DFT results

crystal; method; shortest interatomic distance to P at the top of the lowest hopping barrier [Å]; transition-state height above the clean surface's topmost atom, for the lowest-barrier hop [Å]; q_Bader(TS), lowest-barrier hop [e]; Hirshfeld spin moment (absolute value) of the diffusing adatom at the top of the lowest hopping barrier [μ_B]
single Zr adatom on clean InP(110); r2SCAN+rVV10; 2.25; 1.40; 1.24; 0.00